Calculated properties

| Compound | Space group | System | Theory | Remark | E_f [eV] |
|---|---|---|---|---|---|
| Cd2 Mg1 Te6 Zn3 | Pmm2 | neutral zinc vacancy (V_{Zn}) (site 3 of 3), pure-element reservoirs, 24-atom supercell | r2SCAN+D4 | - | 2.91 |
| Ga3As2Sb | P-4m2 | neutral Sb vacancy, 24-atom cell, from the pure elements | r²SCAN | - | 2.92 |
| In7 P2 Sb5 | Cm | neutral indium-on-antimony antisite (In_{Sb}) (site 4 of 5), pure-element reservoirs, 42-atom supercell | MS1 | doubtful: it includes the strain energy of another functional's geometry | 1.32 |
| AgCuHgGeTe4 | I-4 | neutral Ge-on-Ag antisite, 32-atom cell, from the pure elements | r²SCAN | - | 1.55 |
| Ag1 Al4 Au3 La2 | P-4m2 | neutral silver-on-gold antisite (Ag_{Au}) (5-fold site), pure-element reservoirs, 30-atom supercell | SOGGA | doubtful: it includes the strain energy of another functional's geometry | 1.12 |
| In4 N1 P3 | Pmm2 | neutral phosphorus-on-nitrogen antisite (P_{N}), pure-element reservoirs, 32-atom supercell | LDA | doubtful: it includes the strain energy of another functional's geometry | -0.82 |
| WMn2Pt9 | P4/mmm | neutral Pt vacancy (site 1 of 4), 24-atom cell, from the pure elements | r²SCAN | - | 1.58 |
| Nb5Ga2Sb | I4/mcm | neutral Nb-on-Sb antisite, 32-atom cell, from the pure elements | PET-OMat-S (machine-learned potential) | - | 2.10 |
| As4 B1 Ga4 Sb1 | R3m | neutral antimony-on-arsenic antisite (Sb_{As}) (site 3 of 4), pure-element reservoirs, 40-atom supercell | vdW-DF2 | - | 0.60 |
| CoCu2Al3 | P3m1 | neutral Co-on-Al antisite (next to 9 Al and 3 Co), 54-atom cell, from the pure elements | MACE-MPA-0 (machine-learned potential) | - | -0.19 |
| Ga1 In2 Se3 | C2/m | neutral indium vacancy (V_{In}) (next to 1 In and 3 Se), pure-element reservoirs, 36-atom supercell | PET-OMat-S+D3(BJ) (machine-learned potential) | - | 2.62 |
| Fe1 Ge2 Ru1 Sr1 | I-4m2 | neutral strontium vacancy (V_{Sr}), pure-element reservoirs, 25-atom supercell | r²SCAN | - | 3.29 |
| RbTi5Se8 | C2/m | neutral Ti interstitial, 28-atom cell, from the pure elements | MACE-MPA-0 (machine-learned potential) | - | -0.05 |
| Al2 Ir1 O6 | P4_2/mnm | neutral aluminum-on-iridium antisite (Al_{Ir}), pure-element reservoirs, 36-atom supercell | HSE | doubtful: it includes the strain energy of another functional's geometry | -2.60 |
| Al1 Pd2 Y2 | P4/mbm | neutral palladium vacancy (V_{Pd}), pure-element reservoirs, 30-atom supercell | r2SCAN+SOC | doubtful: it includes the strain energy of another functional's geometry | 1.60 |
| Cd1 S2 Se2 Zn3 | Pm | neutral selenium vacancy (V_{Se}) (next to 4 Zn), pure-element reservoirs, 32-atom supercell | GGA-PBEsol | - | 3.49 |